crystal, symmetry, functional, result
tetragonal Fe3RhCo2, #123, DFT-PBEsol, elastic constant C13 196.5 GPa; elastic constant C33 274.4 GPa; elastic constant C44 139.1 GPa; largest spin moment on one atom 2.925 μB; Poisson's ratio (Hill average) 0.322; longitudinal speed of sound in a polycrystal 6.077 km/s
tetragonal Au2CuIn, #139, DFT-PBEsol, elastic constant C13 137.0 GPa; elastic constant C33 152.2 GPa; elastic constant C44 41.02 GPa; Poisson's ratio (Hill average) 0.433; longitudinal speed of sound in a polycrystal 3.388 km/s; transverse speed of sound in a polycrystal 1.168 km/s